monoclinic Pt2Pd3 (#12) was studied in DFT-LDA, where its DOS within ~0.4 eV of EF equals 1.590 states/eV per atom.
Within DFT-LDA, a Cr substitutional on vanadium in V2CP MAX phase (25% Cr substitution) is found to have a DOS within ~0.4 eV of EF of 0.657 states/eV per atom.
An In substitutional on Si (10-fold site) in rhombohedral CoNiSi4 (#166) (1/16 substitution) was studied in GGA-PBE, where its DOS within ~0.4 eV of EF equals 0.225 states/eV per atom.
Neutral interstitial C in cubic NaMg4Sc (#216) (periodic cell with 24 atoms) was studied in GGA-PBE, where its DOS within ~0.4 eV of EF equals 0.727 states/eV per atom.
Within r²SCAN, a Ni substitutional on Si (14-fold site) in orthorhombic HfTiSi4 (#22) (1/24 substitution) is found to have a DOS within ~0.4 eV of EF of 0.407 states/eV per atom.
Within r²SCAN, InAlAsSb (R3m) is found to have a DOS within ~0.4 eV of EF of 0.032 states/eV per atom.
A neutral native Nb interstitial in hexagonal NbW2MoS8 (#187) (periodic cell with 36 atoms) was studied in DFT-LDA, where its DOS within ~0.4 eV of EF equals 0.388 states/eV per atom.
Li2AuGa (F-43m) was studied in r²SCAN, where its DOS within ~0.4 eV of EF equals 0.290 states/eV per atom.
Au (Fm-3m) was studied in WC, where its DOS within ~0.4 eV of EF equals 0.284 states/eV per atom.
Heusler CuAuZn2 was studied in revPBE, where its DOS within ~0.4 eV of EF equals 0.238 states/eV per atom.
monoclinic NbW3S5Se3 (#8) was studied in GFN1-xTB (tight binding), where its DOS within ~0.4 eV of EF equals 0.301 states/eV per atom.
Within GGA-PBE, a Sc substitutional on Ti in orthorhombic Ti2CoNiSi8 (#65) (1/4 substitution) is found to have a DOS within ~0.4 eV of EF of 0.385 states/eV per atom.
Sb substituting for Sn (site 2 of 2) in SnGeSi3 (R3m) (1 in 6) was studied in r²SCAN+rVV10+SOC (remark: doubtful), where its DOS within ~0.4 eV of EF equals 0.143 states/eV per atom.
A neutral Hf vacancy in HfNbS4 (P-3m1) (24-atom cell) was studied in r²SCAN+D3(BJ), where its DOS within ~0.4 eV of EF equals 0.652 states/eV per atom.
Within GGA-PBE, VN (P63/mmc) is found to have a DOS within ~0.4 eV of EF of 0.406 states/eV per atom.
Within AM05, the neutral Mo vacancy (site 1 of 2) in trigonal WMoN2 (#156) (periodic cell with 32 atoms) is found to have a DOS within ~0.4 eV of EF of 0.352 states/eV per atom.